At the r²SCAN level, InNiPd$_{6}$Te (C2/m, #12) shows a cell volume per atom of 16.1 Å^3/atom. At the r2SCAN+rVV10 level, HfNi$_{2}$S$_{6}$Zr (P$\bar{3}$m1, #164) shows a cell volume per atom of 18.6 Å^3/atom.